{"compound": "gas-phase dissociation BH2(PH3)⁻ (rearranged) → BH2⁻ + PH3", "method": "ωB97M-V//ωB97X-D3(BJ)", "remark": "not checked against measurements; a ground state's spin is unsure", "E_diss at 0 K [eV]": 4.18}
{"compound": "bond cleavage in isolated RuH(CO)2⁻ giving RuH(CO)⁻ + CO", "method": "ωB97M-V//ωB97X-D3(BJ)", "remark": "not checked against measurements; unsure, as CCSD(T) disagrees; a ground state's spin is unsure", "E_diss at 0 K [eV]": 2.05}
{"compound": "removal of one neutral oxygen atom from gaseous IrOCl⁻ to leave IrCl⁻", "method": "ωB97M-V//ωB97X-D3(BJ)", "remark": "not checked against measurements; a ground state's spin is unsure", "E_diss at 0 K [eV]": 5.87}
{"compound": "gas-phase dissociation SnH2(OMe)⁺ → SnH2⁺ (as loosely held pieces) + OCH3", "method": "ωB97M-V//ωB97X-D3(BJ)", "remark": "not checked against measurements", "E_diss at 0 K [eV]": 2.53}